Calculated properties

## lanthanum indium germanide (La2InGe) [Amm2], neutral In antisite on the La site (next to 3 Ge and 4 In), 28-atom cell
r2SCAN+SOC results
D(E) averaged from about 0.4 eV below to about 0.4 eV above E_F: 0.730 states/eV per atom

## lithium magnesium titanium oxide (Li2MgTiO4) [I-4m2], (100) surface plane, 6.0 Å film
WC results
E_vac − E_VBM: 5.52 eV

## intermetallic Nb2Co3Sn [P63/mmc]
MACE-MPA-0 (machine-learned potential) results
ΔH_f: -0.10 eV per atom

## Li2TeI6 [R-3], sheet, 2 layers
rVV10 results
E_vac − E_CBM: 4.60 eV

## Mg2Cd3S3Te2 [R3m]
WC results
remark: doubtful: the gap is so narrow that the bands may be inverted
hole eff. mass (directional harmonic avg.): 0.272 m_e

## niobium nitride (Nb4N5) [I4/m], (110) surface plane, 19.3 Å film
GGA-PBEsol results
D(E) averaged from about 0.2 eV below to about 0.2 eV above E_F: 0.226 states/eV per atom

## Sr2Zn2In5Ga [Amm2]
r²SCAN results
calculated density: 6.325 g/cm^3
mean nearest-neighbor separation: 2.818 Å
lattice parameter along the a axis: 6.498 Å
cell length b: 6.482 Å
c-axis length: 11.84 Å
average nearest-neighbor distance for indium atoms: 2.738 Å

## intermetallic YAu4Sn(101) surface [P4/mmm], 13.5 Å film
GGA-PBEsol results
surface energy γ: 1.16 J/m²

## tantalum iridium silicide (TaIrSi) [Pnma], Ag replacing Ir, 12.5% Ag
r2SCAN+rVV10+SOC results
D(E) averaged from about 0.4 eV below to about 0.4 eV above E_F: 0.345 states/eV per atom

## Ga1 Nb4 Se2 Te6 [Imm2], neutral vacant Se site, 26-atom cell, from the pure elements
r²SCAN results
formation enthalpy: 3.77 eV

## intermetallic PtPdNi2 [R-3m]
HSE results
D(E) averaged from about 0.2 eV below to about 0.2 eV above E_F: 0.262 states/eV per atom
near-E_F spin polarization: -8.70 %
largest atomic spin magnetic moment: 1.145 Bohr magnetons

## intermetallic Ca3Al4Sn2 [P31m], As replacing Sn, 1 in 6
OFR2 results
D(E) averaged from about 0.4 eV below to about 0.4 eV above E_F: 0.336 states/eV per atom

## Ga7As2Sb5 [I-4m2], Ge substituting for Sb (site 3 of 3), 1 in 10
HSE results
computed max. energy gap near E_F: 0.595 eV
computed energy separation between the highest filled and lowest empty states: 0.000 eV

## In2 Sb2 Se3 Te3 [P1], 2D form, 2 layers
r2SCAN+D3(BJ) results
D(E) averaged from about 0.2 eV below to about 0.2 eV above E_F: 0.253 states/eV per atom

## intermetallic Ti2TaNb8(100) surface [C2/m], 11.6 Å film
r2SCAN+D3(BJ)-ATM results
vacuum work function: 3.48 eV

## TiCoAs [Pnma]
r2SCAN+rVV10 results
atomic volume: 13.2 Å³/atom

## intermetallic Sc2MoGa5(100) surface [I4mm], 15.3 Å film
HSE03 results
computed bandgap: 0.00 eV

## intermetallic Y2Ni2Sn, (100) thin film, about 7 Å thick (on the ordered crystal's own axes), with Ir for the outermost Ni
vdW-DF-C09 results
remark: doubtful
D(E) averaged from about 0.2 eV below to about 0.2 eV above E_F: 0.704 states/eV per atom

## cadmium zinc indium oxide (CdZnIn4O8) [C2/m], neutral native O interstitial, 28-atom cell
HSEsol results
computed max. energy gap near E_F: 1.790 eV
computed energy separation between the highest filled and lowest empty states: 1.790 eV

## C3 Co1 N1 P2 Sr3 [Pm]
r2SCAN+rVV10 results
atomic volume: 20.5 Å³/atom

## Al1 C2 N2 Nb3 [P3m1], neutral vacant C site (site 1 of 2), 32-atom cell
r²SCAN results
mean outward NN displacement Δr around the defect: -0.152 Å
largest displacement magnitude among host-lattice atoms: 0.231 Å

## beryllium cadmium telluride (BeCd2Te3) [Cmc21]
GLLB-SC results
effective mass of electrons: 0.13 m_e

## calcium bismuth sulfide (Ca2BiS) [R-3m]
r²SCAN results
atomic volume: 27.8 Å³/atom

## TiSn2TaSe8 [C2/m]
r2SCAN+D3(BJ) results
lattice parameter along the a axis: 25.53 Å
cell length b: 3.678 Å
c-axis length: 6.376 Å

## Pt1 S1 Se1 [C2/m], Bi replacing Se (site 1 of 2), 1 in 8
r2SCAN+D3(BJ) results
lattice parameter along the a axis: 21.24 Å
cell length b: 3.671 Å
c-axis length: 6.356 Å
average distance from the impurity site to the 3 nearest atoms: 2.721 Å
ΔV_atom/V_atom: -1.121 %

## silver manganese fluoride (Ag3MnF7), (010) thin film, about 11 Å thick (on the ordered crystal's own axes)
PBEsol+DMFT results
largest long-lived d-shell local moment in the paramagnetic state: 2.957 Bohr magnetons
largest instantaneous d-shell moment m_inst: 3.078 Bohr magnetons

## barium platinum bismuth oxide (BaPtBiO6) [P312], neutral native Bi interstitial, 27-atom cell
r2SCAN+D3(BJ)-ATM results
D(E) averaged from about 0.4 eV below to about 0.4 eV above E_F: 0.002 states/eV per atom

## intermetallic Mg4Au2Ag3 [P-3m1], Pd replacing Ag (14-fold site), 1 in 12
r²SCAN results
energy of substitution: -0.66 eV

## intermetallic ZrRuAl [P31m]
HSE results
D(E) averaged from about 0.4 eV below to about 0.4 eV above E_F: 0.556 states/eV per atom

## intermetallic ThZn4(100) surface [I4/mmm], 8.4 Å film
HSE results
D(E) averaged from about 0.2 eV below to about 0.2 eV above E_F: 0.658 states/eV per atom

## intermetallic Sc4MoAl3 [I4/mmm], neutral vacant Al site (8-fold site), 32-atom cell, from the pure elements
r²SCAN results
formation enthalpy: 2.39 eV

## intermetallic TiMo4 [R-3m], Ta replacing Ti, 1 in 7
LDA results
remark: doubtful: it includes the strain energy of another functional's geometry
energy of substitution: 0.21 eV